## MnI2O6 in #4, N(O) center (site 6 of 6), dopant: N, 8.33%
HSE06 hybrid DFT results
remark: not the ground state
computed gap between filled and empty levels: 1.745 eV
net spin moment of the cell: 9 μB
largest spin moment on one atom: 4.554 μB

## MnMgRbCl6 in #5, (100) slab, 6.5 Å slab
HSEsol results
largest spin moment on one atom: 3.768 μB